Ag2HgSe2SnTe2 (C2)
functional: r2SCAN+rVV10
modulus of elasticity in shear: 12 GPa
elastic modulus (E): 33 GPa

Zr2Rh5ZnB2 (P4/mbm)
functional: r2SCAN meta-GGA
modulus of elasticity in shear: 99 GPa
elastic modulus (E): 257 GPa

Fe8Pt (I4/mmm)
functional: r2SCAN meta-GGA
modulus of elasticity in shear: 72 GPa
elastic modulus (E): 192 GPa

Au2HgMg3 (P4/mmm)
functional: r2SCAN meta-GGA
modulus of elasticity in shear: 31 GPa
elastic modulus (E): 81 GPa

N6Ta3Y (P2_1/m)
functional: DFT-LDA
modulus of elasticity in shear: 129 GPa
elastic modulus (E): 335 GPa

Ga3ZnZr4 (Pmm2)
functional: r2SCAN meta-GGA
modulus of elasticity in shear: 69 GPa
elastic modulus (E): 174 GPa

Ni16O48Sr15V (P1)
functional: r2SCAN+U
modulus of elasticity in shear: 47 GPa
elastic modulus (E): 120 GPa

ThPt2Zn4 (P42/mnm)
functional: r2SCAN meta-GGA
modulus of elasticity in shear: 25 GPa
elastic modulus (E): 70 GPa

Li2C2O4 (P21/c)
functional: r2SCAN meta-GGA
modulus of elasticity in shear: 22 GPa
elastic modulus (E): 53 GPa

GdInO3 (Ibca)
functional: r2SCAN meta-GGA
modulus of elasticity in shear: 54 GPa
elastic modulus (E): 144 GPa

La3NbO7 (Cmcm)
functional: r2SCAN meta-GGA
modulus of elasticity in shear: 70 GPa
elastic modulus (E): 178 GPa

Au3Cu2 (I4/mmm)
functional: r2SCAN meta-GGA
modulus of elasticity in shear: 27 GPa
elastic modulus (E): 76 GPa

body-centered cubic Sr
functional: r2SCAN+rVV10
modulus of elasticity in shear: 6 GPa
elastic modulus (E): 15 GPa
lab value: Sr (Fm-3m): Young's modulus = 15.7 GPa; Sr (α (A1), Fm-3m): shear modulus = 6.03 GPa (298 K)

C4Nb3Ta2 (C2/m)
functional: r2SCAN meta-GGA
modulus of elasticity in shear: 169 GPa
elastic modulus (E): 418 GPa

SeSn2Te2 (R-3m)
functional: DFT-LDA
modulus of elasticity in shear: 14 GPa
elastic modulus (E): 37 GPa

EuGd2BeO5 (P21/c)
functional: r2SCAN meta-GGA
modulus of elasticity in shear: 80 GPa
elastic modulus (E): 203 GPa

Hf5O36SnSr24 (P-3)
functional: r2SCAN meta-GGA
modulus of elasticity in shear: 52 GPa
elastic modulus (E): 132 GPa

GaPd6Pt3 (P2_1/m)
functional: r2SCAN meta-GGA
modulus of elasticity in shear: 57 GPa
elastic modulus (E): 156 GPa

MgHfO3 (R3c)
functional: r2SCAN+rVV10
modulus of elasticity in shear: 98 GPa
elastic modulus (E): 248 GPa

C4OsSc3 (Immm)
functional: DFT (PBEsol)
modulus of elasticity in shear: 128 GPa
elastic modulus (E): 318 GPa

Ga7Pt8RuSn8 (F-43m)
functional: r2SCAN meta-GGA
modulus of elasticity in shear: 26 GPa
elastic modulus (E): 73 GPa

CrNb18O36Ti5 (P3)
functional: r2SCAN+U
modulus of elasticity in shear: 77 GPa
elastic modulus (E): 200 GPa

Ag2InSnY2 (P3m1)
functional: r2SCAN+rVV10
modulus of elasticity in shear: 39 GPa
elastic modulus (E): 101 GPa

AuC8V15 (Cm)
functional: r2SCAN meta-GGA
modulus of elasticity in shear: 124 GPa
elastic modulus (E): 313 GPa

double perovskite Ba2MgO6Te
functional: r2SCAN meta-GGA
modulus of elasticity in shear: 80 GPa
elastic modulus (E): 198 GPa

Tc7Fe3 (P21)
functional: r2SCAN meta-GGA
modulus of elasticity in shear: 74 GPa
elastic modulus (E): 201 GPa

Hf6O35Sr24Te (P1)
functional: r2SCAN meta-GGA
modulus of elasticity in shear: 42 GPa
elastic modulus (E): 107 GPa

In9La11Rh4 (Cmmm)
functional: DFT (PBEsol)
modulus of elasticity in shear: 29 GPa
elastic modulus (E): 74 GPa

Au2Sr (Imma)
functional: r2SCAN+rVV10
modulus of elasticity in shear: 23 GPa
elastic modulus (E): 62 GPa

Ga3MnRu4 (I4/mmm)
functional: r2SCAN meta-GGA
modulus of elasticity in shear: 115 GPa
elastic modulus (E): 296 GPa

AgAlSe4Sn (I-4)
functional: r2SCAN+rVV10
modulus of elasticity in shear: 16 GPa
elastic modulus (E): 43 GPa

Sc2Ni2Al (P4/mbm)
functional: r2SCAN meta-GGA
modulus of elasticity in shear: 37 GPa
elastic modulus (E): 100 GPa